Simulation summary

zinc-blende ZnTe by r2SCAN+rVV10 -> D_calc 5.70 g/cm^3, ΔE vs. competing phases -363 meV per atom, energy of cohesion 2.63 eV atom⁻¹; vs experimental value: density 5.64 g/cm³ (zincblende), cohesive energy 109 kcal/mol (ZnS type, atomization enthalpy at 298 K, thermochemical cycle)
MgSbTe2I (#150) by rev-vdW-DF2 -> energy barrier for interlayer sliding 0.42 meV/Å², interlayer sliding barrier (at the harder gap if there are two) 0.76 meV/Å²
WNi13Pd2Al4 (P4/m), neutral Al vacancy, Al-rich by r2SCAN meta-GGA -> E_form 3.50 eV
Zn2As2O7 (P21/c) by DD-r2SCANH with spin-orbit coupling -> DD-r2SCANH minimum direct gap minus fundamental gap 0.05 eV
Zn4GaAl5Se12 (#1), neutral vacant zinc site (Va(Zn)) by r2SCAN+rVV10 -> vacancy-induced Δμ_tot 0.00 μ_B
LuYO3 (R-3) by r2SCAN meta-GGA -> magnetic moment 0.00 μ_B/atom
BaLa9Al2N8 (#129) by r2SCAN meta-GGA -> magnetic moment 0.00 μ_B/atom
Mg2HgI6 (#2) by HSE06 hybrid DFT -> magnetic moment 0.00 μ_B/atom
inverse perovskite La3InN, (211) slab by DFT (PBEsol) -> surface energy per unit area 1.09 J/m^2
Ni37Os2O40 (#1) by r2SCAN+U -> largest atomic magnetic moment 1.67 μ_B, magnetization 0.03 T, E(lowest non-FM order) − E(FM) -95 meV per magnetic atom
SrCoGa6 (#123), (113) slab, NSP calculation by r2SCAN meta-GGA -> surface energy per unit area 1.02 J/m^2
Lu4Pd3 (I4/mmm), (001) surface by r2SCAN meta-GGA -> work function 3.46 eV
Ca3La2Si4B4O20 (#2) by HSE06 hybrid DFT -> E_f -3.02 eV atom⁻¹
KHgF3 (Pnma) by r2SCAN meta-GGA -> calculated direct gap E_g^dir 1.60 eV
YbNiBi2 (#129) by DFT (PBEsol) -> E_f -0.44 eV atom⁻¹
TaRe2Rh3 (#13) by r2SCAN meta-GGA -> E_f -0.34 eV atom⁻¹